## cubic RbK2BiSe3 (P213)
r2SCAN+rVV10 results
formation energy: -1.14 eV per atom

## rhombohedral Cs3(CO3)Cl (R-3c)
r2SCAN+rVV10 results
density: 4.00 g/cm³
energy above competing phases: 60 meV/atom
cohesive energy: 4.45 eV/atom

## trigonal InSiO3 (P-31m)
r²SCAN results
bulk modulus: 133 GPa

## rhombohedral CdAl4Sb4S (R3m)
r2SCAN+rVV10 results
net magnetic moment: 0.00 μB per atom

## orthorhombic AgCuIn2Sn2S8 (C2221)
the study of doping limits (r2SCAN+rVV10, against HSE06's band edges) results
p-type doping limit above the valence-band top: 0.69 eV
n-type doping limit below the conduction-band bottom: 0.17 eV

## tetragonal Tb5Cu2Bi (I4/mcm)
r²SCAN results
density: 9.12 g/cm³
energy above competing phases: 7 meV/atom
states at Fermi level: 0.86 per eV per atom

## tetragonal Ag2GaAlSe4 (I-4)
r²SCAN results
net magnetic moment: 0.00 μB per atom

## trigonal Fe5Sn (P-3m1)
r²SCAN results
shear modulus: 56 GPa
Young's modulus: 149 GPa

## TiCo7 (Fm-3m)
r²SCAN results
formation energy: -0.05 eV per atom

## tetragonal W2B (I4/mcm), (101) face
r²SCAN results
work function: 4.38 eV

## monoclinic Hg2BeTe3 (Cc)
r²SCAN results
computed band gap: 0.70 eV

## Cd3BeSe4 (I-42m)
G0W0@r2SCAN (with r2SCAN's spin-orbit coupling added) results
computed least direct gap by G0W0 with spin-orbit coupling: 2.22 eV
computed excess of the least direct gap over the band gap by G0W0 with spin-orbit coupling: 0.00 eV

## hexagonal InAlS3 (P61), (11-20) face
band alignment (HSE06, as a correction to r2SCAN+rVV10) results
limiting barrier from CdTe by HSE06: 0.53 eV
barrier for holes from CdTe by HSE06 at the most stable face: 1.37 eV
barrier for electrons from CdTe by HSE06 at the most stable face: 0.53 eV

## orthorhombic Sc2CuSi3 (Fmmm)
r²SCAN results
formation energy: -0.64 eV per atom

## beta-SnSe
r2SCAN+rVV10 results
density: 6.21 g/cm³
energy above competing phases: 20 meV/atom
cohesive energy: 3.54 eV/atom
experiment: SnSe (Pnma): density = 6.18 g/cm³ (theoretical (fully dense) density), cohesive energy = 619 kJ/mol (heats of formation)

## omega-Zr (P6/mmm), (11-20) face
r²SCAN results
surface energy: 1.85 J/m²
experiment: Zr (α (hcp), P63/mmc): mean surface energy = 1.9 J/m²

## triclinic BaSr8Hg7S16 (P-1)
HSEsol results
volume: 26.8 Å³ per atom

## ZnInGaO4 (R3m), Hg on Ga's site
the study of a defect (r2SCAN, against HSE06's band edges) results
defect's formation energy in mid-gap, under the growth that favours it: 2.43 eV

## rhombohedral GaGeO2 (R-3m), (01-15) face
r²SCAN results
surface energy: 0.67 J/m²

## stannite-type Cu2ZnGeTe4, NSP calculation
HSE results
volume: 27.5 Å³ per atom

## HgCd4Ga2Se8 (I-4m2)
DD-RSH-CAM with spin-orbit coupling results
computed band gap: 1.79 eV

## rhombohedral Pd3S8 (R-3), (6-2-45) face
r²SCAN results
remark: perhaps lowered by a distortion
surface energy: 0.40 J/m²

## monoclinic Cu2ZnSiTe2Se2 (C2)
HSE results
computed least direct gap: 1.48 eV

## tetragonal ordered In0.5Al0.5P (P-4m2), N interstitial
r2SCAN, against HSE06's band edges results
defect's donor level, below the conduction-band bottom: 2.09 eV
defect's acceptor level, above the valence-band top: 1.15 eV
defect's deepest level, from the nearer band edge: 1.12 eV